Calculated properties

KAgCoCl6 (space group C2)
functional: HSE06
calculated bandgap energy: 1.4 eV

Cs2NiCrSe4 (space group C2/c)
functional: HSE06
calculated bandgap energy: 1.4 eV

Al₄TiO₈ (space group C2/m)
functional: HSE06
calculated bandgap energy: 4.2 eV

Ca₅As₂OS (space group Cmc2₁)
functional: HSE06
calculated bandgap energy: 1.9 eV

Fe7Ni (space group I4/mmm)
functional: r2SCAN
calculated bandgap energy: 0.0 eV

LaAg3Ga2 (space group C2/m)
functional: r2SCAN
calculated bandgap energy: 0.0 eV

Sr₃BO₅ (space group I4/mcm)
functional: r2SCAN
calculated bandgap energy: 0.0 eV

Ag2CdSiTe3S (space group Cm)
functional: HSE06
calculated bandgap energy: 1.2 eV